DFT results

BN (space group F-43m), Cu at an interstitial site, q = +1, without phonon-carrier scattering
functional: HSE06 (partly with r2SCAN force constants) + T-matrix and Boltzmann transport
remark: the same calculation in r2SCAN missed its lab check on dopants that give free carriers; the defect's scattering is probably a little low; may not be converged in the phonon mesh; rough, as it's largely extrapolated to long waves; from a small supercell, whose images affect the defect strongly
κ_L at 300 K with 1 × 10²¹ defects/cm³: 51.5 W/mK

bixbyite In₂O₃ (space group Ia-3), Hf incorporated on the In sublattice, indium site of C2 point symmetry, charge q = +1, scattering from mobile carriers omitted, [defect] = 1 × 10²⁶ m⁻³
functional: HSE06 (partly with r2SCAN force constants) + T-matrix and Boltzmann transport
remark: the same calculation in r2SCAN missed its lab check on dopants that give free carriers; the defect's scattering is probably a little low
phonon thermal conductivity at 300 K with defect-induced force-constant changes but no mass difference: 12.5 W/mK

4H-CSi, Ag incorporated on the C sublattice, 4H, hexagonal carbon site, +3 charge state, electron-phonon scattering neglected, isotropic average
functional: PBEsol (partly with r2SCAN force constants) + T-matrix and Boltzmann transport
remark: the same calculation in r2SCAN missed its lab check on dopants that give free carriers; the defect's scattering is probably a little low; rough, as it's largely extrapolated to long waves; from a small supercell, whose images affect the defect strongly
κ_L at 300 K with 1 × 10²¹ defects/cm³: 32.0 W/mK

beta-Ga₂O₃ (space group C2/m), C incorporated on the O sublattice, 1×10²⁰ cm⁻³ neutral defects, C relaxed away from the ideal threefold O position shared by two Ga-centered tetrahedra, mean over all directions
functional: HSE06 (partly with r2SCAN force constants) + T-matrix and Boltzmann transport
remark: the same calculation in r2SCAN missed its lab check
lattice thermal conductivity κ_L at 300 K for a boundary mean free path of 20 nm: 5.06 W/mK
lattice thermal conductivity κ_L at 300 K for a boundary mean free path of 100 nm: 7.99 W/mK
lattice thermal conductivity κ_L at 300 K for a boundary mean free path of 1000 nm: 12.0 W/mK